Simulation summary

When CrSn2F6 (space group P-1) is calculated with r2SCAN+U+rVV10 shifted to the HSE06 gap, the refractive index at long wavelengths is 1.79, the electronic permittivity is 3.20, the refractive index at 589 nm is 1.84, the birefringence at long wavelengths is 0.137, the birefringence at 589 nm is 0.166 and the Abbe number is 22. We ran DFT-r2SCAN on Cu₃TlS₃ (space group Pm3̄n) and found that its plasma frequency is 2.66 eV, its rms Fermi velocity is 2.76 ×10⁵ m/s and its resistivity times mean free path is 22.7 ×10⁻¹⁶ Ω m². When low-temperature triclinic IrTe₂ is calculated with r2SCAN+rVV10, the electrons per atom (filled shells, Ir 5d) is 8.1, the band centre from the Fermi level (filled shells, Ir 5d) is -2.88 eV, the electrons per atom (filled shells, Te 5s) is 1.9, the band centre from the Fermi level (filled shells, Te 5s) is -11.67 eV, the electrons per atom (filled shells, Te 5p) is 4.0 and the band centre from the Fermi level (filled shells, Te 5p) is -3.56 eV. We ran DFT-r2SCAN on FeN (space group Pmmn) and found that its hole mass (along b) is 0.85 m_e, its hole mass (along a) is 1.6 m_e and its hole mass (along c) is 3.2 m_e. We ran GW (G0W0@r2SCAN) on Rb₂Se₂ (space group P6̄2m) and found that its calculated least direct gap is 3.53 eV, its quasiparticle weight at valence top is 0.79, its quasiparticle weight at conduction bottom is 0.81, its calculated band gap with spin-orbit coupling is 3.09 eV and its calculated least direct gap with spin-orbit coupling is 3.43 eV. When Ni₂CuAsO₆ (space group P1) is calculated with r2SCAN+U, the largest spin moment within a sphere is 1.64 μB. We ran r2SCAN+rVV10 on CuAgTl₂Se₄ (space group I4̄) and found that its interband ε2 (0.5 eV) is 7.3, its interband ε2 (0.75 eV) is 8.2, its interband ε2 (1 eV) is 12, its interband ε2 (1.25 eV) is 16, its interband ε2 (1.5 eV) is 12 and its interband ε2 (2 eV) is 8.0. We ran r2SCAN+U on VEuSrO₂Br₂ (space group I4mm) and found that its mean Bader charge (Sr) is 1.56 e, its mean Bader charge (Eu) is 1.52 e, its mean Bader charge (V) is 1.44 e, its mean Bader charge (O) is -1.46 e and its mean Bader charge (Br) is -0.80 e. When Ag6SeS2 (space group C2/m) is calculated with DFT-r2SCAN, the electron mass (at 11° from c) is 0.25 m_e, the electron mass (along b) is 0.29 m_e and the electron mass (at 11° from the normal to the bc plane) is 0.38 m_e. When MgGd₂Na₂Si₄O₁₂F₂ (space group P2₁/c) is calculated with DFT-r2SCAN, the electrons per atom (filled shells, O 2p) is 5.1, the band centre from the valence band top (filled shells, O 2p) is -2.31 eV, the electrons per atom (filled shells, F 2p) is 5.7 and the band centre from the valence band top (filled shells, F 2p) is -3.33 eV. When LaAmS3 (space group Pnma) is calculated with DFT-r2SCAN, the magnetisation is 0.58 T and the spin polarisation at Fermi level is 100 %. We ran DFT-r2SCAN on Sc2Ni2Rh4C (space group I4/mmm) and found that its resistivity times mean free path along worst axis is 16.9 ×10⁻¹⁶ Ω m² and its spin polarisation of current is -20 %. When Ag₂CsP₂Se₆ (space group P1̄) is calculated with r2SCAN+rVV10, the formation energy is -0.4 eV per atom. We ran DFT-r2SCAN on CoTa (space group Pnma) and found that its permittivity at 633 nm (ε1) is 9.5 and its permittivity at 633 nm (ε2) is 30. We ran DFT-r2SCAN on CuNiFeGe₂ (space group Pmma) and found that its shear modulus is 74.2 GPa, its Young's modulus is 189 GPa, its Poisson ratio is 0.27, its density is 8.18 g/cm³, its hydrostatic bulk modulus is 139 GPa and its universal anisotropy index is 0.22. When C₁₈H₁₂Br₂ (space group P2₁/c) is calculated with r2SCAN+rVV10, the elastic constant (C44) is 10.0 GPa, the elastic constant (C55) is 8.0 GPa, the elastic constant (C66) is 11.2 GPa, the elastic constant (C15) is -1.1 GPa, the elastic constant (C25) is 4.5 GPa and the elastic constant (C35) is -1.9 GPa.